First-principles data

At the r2SCAN+rVV10 level, a free-standing (111) film of 3 cation layers cut from polar orthorhombic (Pca21) Hf0.5Zr0.5O2 (polar axis c, Hf and Zr in alternate planes, with 4 H2O taken up on each face per 45 Å² cell) (remark: not checked against measurements; includes the effect of the field from its faces' net charge) shows a half the slab's total excess 2D stress along the 7.14 Å lattice vector (tensile positive) of -0.82 N/m, a surface excess stress per side of the slab, at right angles to the 7.14 Å cell axis (negative if compressive) of 0.00 N/m and a magnitude of the excess shear force per unit length per face along the 7.14 Å cell edge of 0.29 N/m.